First-principles data

With ωB97X-D3(BJ), we obtain for gaseous GeH3Et⁺ (doublet, cation of: ethylgermane) a zero-point energy of 2.341 eV.